When N incorporated on the O sublattice (NO) in Cs2IrOCl5 [Cmcm, No. 63] (1 of 4 replaced) is calculated with HISS, the calculated gap between filled and empty levels is 2.838 eV, the net spin moment of the cell is 7 μB and the largest spin moment on one atom is 0.878 μB.